* Sr2ScO3Cl (P4/nmm): GW (G0W0 from r2SCAN) calculated electronic band gap 6.08 eV
* BaTe2O6 (Cmcm): DFT-r2SCAN nearest-neighbour bond length d(Te–O) 1.83 angstrom, nearest-neighbour bond length d(Ba–O) 2.88 angstrom
* BaSr<sub>2</sub>Ag<sub>2</sub> (#127): DFT-r2SCAN shear modulus G 11.1 GPa, Young modulus 28.7 GPa, Poisson's coefficient ν 0.29, mass per unit volume 4.86 g/cm3, bulk modulus B 22.7 GPa, universal anisotropy index (5G_V/G<sub>R</sub> + K<sub>V</sub>/K<sub>R</sub> − 6) 0.12
* La6Ir3Ga (P21/m): DFT-r2SCAN nearest-neighbour bond length d(La–Ir) 2.81 angstrom, nearest-neighbour bond length d(La–Ga) 3.23 angstrom
* La<sub>2</sub>CuSe<sub>4</sub> (#11): r2SCAN+rVV10 nearest-neighbour bond length d(Cu–Se) 2.38 angstrom, nearest-neighbour bond length d(La–Se) 2.99 angstrom
* PbHgNpCl<sub>6</sub> (#163): r2SCAN+rVV10 electric field gradient (EFG) V<sub>zz</sub> at lead nuclei 3.53 ×10²¹ V/m², Pb-site field-gradient asymmetry parameter 0.00, electric field gradient (EFG) V<sub>zz</sub> at chlorine nuclei -4.80 ×10²¹ V/m², Cl-site field-gradient asymmetry parameter 0.80, magnitude of the Cl quadrupole coupling constant 9.49 MHz, highest zero-field quadrupole resonance frequency of the Cl nuclei 5.23 MHz
* Sc<sub>5</sub>Ta (#38): DFT-r2SCAN magnetic moment 0.23 μ_B/atom
* RbIO2Cl2 (Cmcm): r2SCAN+rVV10 splitting of the top two valence bands 0.00 eV
* YAu<sub>8</sub>Al<sub>4</sub> (#139): DFT-r2SCAN (remark: metallic, and in good metals electrons carry most of the heat) ratio of bulk to shear moduli (K/G) 3.62, longitudinal speed of sound 3.52 km/s, transverse sound velocity 1.58 km/s, average sound speed v<sub>avg</sub> 1.78 km/s, Debye temperature T<sub>D</sub> 204 K, minimum lattice thermal conductivity 0.55 W/m-K
* ordered Na<sub>2</sub>AuSb<sub>0.5</sub>P<sub>0.5</sub> (#38): DFT-HSE06 calculated electronic band gap 0.73 eV
* Ta<sub>3</sub>Sb(PO<sub>4</sub>)<sub>6</sub> (#146): DFT-r2SCAN shear modulus G 31.4 GPa, Young modulus 79.3 GPa, Poisson's coefficient ν 0.26, mass per unit volume 4.17 g/cm3, bulk modulus B 55.0 GPa, universal anisotropy index (5G_V/G<sub>R</sub> + K<sub>V</sub>/K<sub>R</sub> − 6) 1.5
* ScMgIn (P63/mmc): DFT-r2SCAN nearest-neighbour bond length d(Mg–In) 2.80 angstrom, nearest-neighbour bond length d(Sc–Mg) 3.24 angstrom
* SrSc2S4 (Cmcm): r2SCAN shifted to the HSE06 gap calculated absorption onset energy minus bandgap 0.62 eV, optical absorption edge at 10 μm⁻¹ (direct transitions only) 3.42 eV, α at 589 nm (direct transitions only) 0.00 per μm, theoretical maximum power conversion efficiency of a 0.5 μm thick solar cell from direct absorption 9.6 %
* Tb6RhBr10 (P-1): DFT-HSE06 (remark: 4f levels left out) calculated minimum vertical gap between the valence and conduction bands 0.53 eV
* Sr<sub>2</sub>Pd<sub>2</sub>Si (#43): DFT-r2SCAN elastic stiffness constant C<sub>11</sub> 80.1 GPa, elastic stiffness constant C<sub>12</sub> 55.1 GPa, elastic stiffness constant C<sub>13</sub> 37.9 GPa, elastic stiffness constant C<sub>22</sub> 102 GPa, elastic stiffness constant C<sub>23</sub> 40.9 GPa, elastic stiffness constant C<sub>33</sub> 87.5 GPa
* Na<sub>2</sub>HoBiS<sub>4</sub> (#10): DFT-r2SCAN formation energy -1.51 eV atom⁻¹
* Y<sub>3</sub>In<sub>2</sub>Te<sub>6</sub> (#12): r2SCAN+rVV10 N(E<sub>F</sub>) with SOC 0.37 per eV per atom
* NbW8 (I4/mmm): DFT-r2SCAN mean Nb Bader volume 13.5 Å^3, mean W Bader volume 16.4 Å^3
* Cs3NdHo2Se6 (C2/m): r2SCAN+rVV10 formation energy -2.03 eV atom⁻¹
* K2BeF4 (Pnma): DFT-r2SCAN shear modulus G 18.8 GPa, Young modulus 48.0 GPa, Poisson's coefficient ν 0.28, mass per unit volume 2.70 g/cm3, bulk modulus B 35.4 GPa, universal anisotropy index (5G_V/G<sub>R</sub> + K<sub>V</sub>/K<sub>R</sub> − 6) 0.21
* lautarite Ca(IO<sub>3</sub>)<sub>2</sub>: r2SCAN + spin-orbit coupling hole-band spin splitting 0.00 meV, coefficient α of the SOC-induced valence-band spin splitting 0.00 eV Å, conduction-band spin splitting Δ<sub>c</sub> 0.00 meV, CB spin-splitting coefficient α 0.00 eV Å
* KTl<sub>2</sub>BSe<sub>3</sub> (#11): r2SCAN+rVV10 shifted to the HSE06 gap calculated absorption onset energy minus bandgap 0.53 eV, optical absorption edge at 10 μm⁻¹ (direct transitions only) 2.64 eV, α at 589 nm (direct transitions only) 1.5 per μm, theoretical maximum power conversion efficiency of a 0.5 μm thick solar cell from direct absorption 15.9 %
* Cu<sub>7</sub>Au<sub>3</sub>Ga<sub>4</sub> (#12): DFT-r2SCAN N(E<sub>F</sub>) with SOC 0.28 per eV per atom
* Nb3Ru2Ir (Cmmm): DFT-r2SCAN N(E<sub>F</sub>) with SOC 1.13 per eV per atom, atomisation energy per atom including spin-orbit effects 6.58 eV atom⁻¹